Crystal	System	Functional	Remark	Mo-O distance in the transition state (breaking bond) [Å]	Magnitude of the transition state's imaginary frequency (rigid slab) [cm-1]	Net Bader charge on the adsorbate in the transition state [e]	Zero-point correction to the forward barrier [eV]
the reaction MoOF4* → MoF4* + O* on Mo(110) precovered with 8.0 O per nm²	1.12 nm² cell	rev-vdW-DF2	the layer rearranges into a higher form than its reference, and a lower one may exist	2.48	61	-2.01	-0.01